Simulation summary

With ωB97X-D3(BJ), we obtain for the complex of Sc(N(CH$_3$)$_2$)3 with NH$_2$ formed ahead of the gas-phase abstraction Sc(N(CH$_3$)$_2$)3 + NH$_2$ → Sc(CH$_3$NCH$_2$)(N(CH$_3$)$_2$)2 + NH$_3$ (2S+1 = 2) a C–H separation for the bond that undergoes scission in the reaction of 1.11 Å, a Mayer bond index of the C-H bond that the reaction cleaves of 0.94, a N-H bond distance (bond that forms during the reaction) of 2.92 Å and a MBO(N–H) for the bond formed during the reaction of 0.00.
With r²SCAN+rVV10//rev-vdW-DF2, we obtain for MoO$_2$Cl$_2$* + SiCl$_3$* -> MoO$_2$Cl* + SiCl$_4$* on Si-terminated Mo$_5$Si$_3$ (110) (remark: this method puts whole depositions too far uphill) a reaction energy with each species adsorbed separately of 0.80 eV.
With r²SCAN on HSE06 geometries, we obtain for Mg on Al's site next to a vacancy of Al in theta-Al2O3 (C2/m) (charge -1, spin 3/2, on the Al site with 4 O at a mean 1.77 Å and the Al site with 6 O at a mean 1.93 Å, about Cs symmetry, nucleus: O with 3 Al at 1.92 to 1.94 Å, 1 Mg at 2.13 Å and 1 O at 2.17 Å, 3.4 Å from the atom with the most spin) (remark: the ground state is unsure) a ¹⁷O nuclear quadrupole coupling e²Qq/h of -6.11 MHz and a site spin magnetisation (Voronoi-cell integration) of 0.430 electrons.
With PBE0-D3(BJ) on r²SCAN+rVV10 geometries, we obtain for one Ar atom in Y$_2$Si$_2$O$_7$ in non-crystalline form (at the minimum-energy site of one simulation cell, centre 2.52 Å from the closest atom of the guest-free glass, closest contact Ar···O = 2.70 Å) (remark: not checked against measurements; a learned potential made the glass) an energy of solution from the gas phase (negative if energetically favourable) of 0.49 eV.
With DD-PBE0 on HSE06 geometries, we obtain for a Mg–P defect pair (MgSi–PSi) in beta-Si$_3$N$_4$ (charge +1, spin 1, about C1 symmetry, nucleus: Mg with 4 N at 1.91 to 1.98 Å, part of the defect, 1.98 Å from the atom with the most spin) a ²⁵Mg nuclear quadrupole coupling constant of 4.96 MHz and a site spin magnetisation (Voronoi-cell integration) of -0.002 electrons.
Calculations on a Ge dangling bond (backed by three Ge) near the interface of SiO2 on Ge(001) (1.1 Å into the Ge from interface 2, total charge +1, reaction: Ge-H + H in a bond of the channel → bare Ge + H2) with DFT-r2SCAN (remark: one path at one site in one model; not checked against measurements) yield an initial-state energy relative to the isolated neutral dangling bond, gas-phase H$_2$ and a hole at the Ge valence-band maximum of 0.48 eV and an E$_{TS}$ − [E(DB⁰) + E(H$_2$, gas) + E(h⁺ at Ge VBM)] of 1.42 eV.
With HSE06 on r²SCAN geometries, we obtain for an O atom (bonded to 1 In, 1 Ga and 1 Zn; 3.30 Å from the defect) at interstitial H (charge +1; as a hydroxyl; nearest metals In at 2.6 Å, Zn at 2.7 Å, In at 2.7 Å, Ga at 2.7 Å and In at 3.0 Å) in a-In–Ga–Zn–O with cation ratio In:Ga:Zn = 2:1:2 (remark: such values missed their lab check; a learned potential made the glass) a ¹⁷O quadrupolar coupling constant C_Q of 5.67 MHz.
Calculations on a Zr–vacancy defect pair (ZrAl–VN) in AlN (charge +1, spin 1/2, about Cs symmetry, nucleus: Zr with 4 N at 2.04 to 2.79 Å, part of the defect and with the most spin) with PBEsol on HSE06 geometries yield a site spin magnetisation (Voronoi-cell integration) of 0.418 electrons.
Calculations on vacancy-assisted Nb migration in W$_2$C (P$\bar{3}$1m, trigonal) (W-site substitutional–vacancy pair, vacancy also on the W site) with PBEsol on r²SCAN geometries (remark: not checked against measurements) yield an impurity–vacancy binding energy (positive if attractive) of 0.03 eV.
With DFT-r2SCAN, we obtain for Ni interstitial in a-GeO$_2$ (q = +3 e, Fermi level in mid-gap, arithmetic mean over the global-minimum sites of the cells) (remark: not checked against measurements; a learned potential made the glass; charge or spin leaves the guest in some cells; an electronic state is unsure) an E$_{sol}$ vs. bulk Ni of 3.05 eV and a solution energy referenced to the isolated Ni atom of -1.54 eV.
Calculations on ZnTe (F-43m) (in tension along [100], other stresses relaxed) with DFT-r2SCAN (remark: past the first instability in r2SCAN) yield a length of the most stretched Zn–Te bond at 45% tensile strain of 2.973 Å and a length of the most stretched Zn–Te bond at 47.5% tensile strain of 2.986 Å.
With r²SCAN+rVV10, we obtain for Mg-Si codoped zincblende Al$_{0.75}$Sc$_{0.25}$N with 2.08% and 2.08% of the cations replaced, respectively (fully relaxed Al$_{34}$Sc$_{12}$SiMgN$_{48}$ supercell, one special quasi-random structure) a V per cation of 22.66 Å³.
Calculations on Hf replacing Ga (HfGa) in GaP (net magnetization 1 μB (q = 0), 2 μB (q = -1)) with DFT-r2SCAN yield a ΔQ (0/-1) of 1.01 amu^½ Å and a largest shift in atomic position between the relaxed 0 and -1 charge states of 0.04 Å.
With transition-state theory with Eckart tunneling on r²SCAN-D4//ωB97X-D3(BJ), we obtain for IrCl(CO)₃ + HI → IrI(CO)₃ + HCl (gas-phase protonolysis) (remark: the same calculation in ωB97M-V missed its lab check on rates) a log10 of the high-pressure-limit rate constant (cm³ molecule⁻¹ s⁻¹) at 100 °C of -14.3, a log10 of the high-pressure-limit rate constant (cm³ molecule⁻¹ s⁻¹) at 200 °C of -14.1, a log10 of the high-pressure-limit rate constant (cm³ molecule⁻¹ s⁻¹) at 300 °C of -14.0 and a log10 of the high-pressure-limit rate constant (cm³ molecule⁻¹ s⁻¹) at 400 °C of -13.8.
Calculations on a Ti atom (bonded to 1 O at 1.92 Å and 4 N at 1.99 to 2.33 Å; 2.3 Å from the defect's centre; 0.3 Å outside the electrode's outer plane) at an N vacancy (in the electrode's outer plane) in a stack of amorphous SiO$_2$ film with TiN(001) top and bottom electrodes and 1.7 × 10¹⁴ cm⁻² of extra oxygen with r²SCAN ΔSCF (remark: atoms' shifts narrowly missed their lab check; one small model of the interface) yield a Ti 2p3/2 CEBE (zero at E$_F$, scale calibrated to one measured line) of 455.71 eV and a shift in the titanium 2p binding energy from its average in the interior of the electrode in the structure without the defect of 0.62 eV.
With rev-vdW-DF2//r²SCAN+rVV10, we obtain for the reaction H(g) → H(surface) on monolayer MoS$_2$ with 1.4 H per nm² adsorbed (A = 1.40 nm² per surface cell) (remark: not checked against measurements) a coverage-averaged reaction energy, 0 → this coverage of -1.13 eV.